First-principles data

At the RPBE on rescaled r2SCAN geometries level, the Ti_Cu-C_i pair in copper (Cu) in Fm-3m, No. 225 (108-site supercell) (remark: not checked against measurements; only an order of magnitude, with no vibrational entropy) shows a log₁₀ Keq for the pairing reaction X + Y ⇌ XY at 100 °C (dilute limit, concentrations normalized per host atom) of 12.5 and a log₁₀ Keq for the pairing reaction X + Y ⇌ XY at 400 °C (dilute limit, concentrations normalized per host atom) of 7.3.

According to DFT (r2SCAN), the Mo_Al-O_i pair in aluminium (Al) in Fm-3m, No. 225 (108-site supercell) (remark: not checked against measurements; may not be converged with the k-mesh; only an order of magnitude, with no vibrational entropy) has a log₁₀ Keq for the pairing reaction X + Y ⇌ XY at 100 °C (dilute limit, concentrations normalized per host atom) of 1.9 and a log₁₀ Keq for the pairing reaction X + Y ⇌ XY at 400 °C (dilute limit, concentrations normalized per host atom) of 1.6.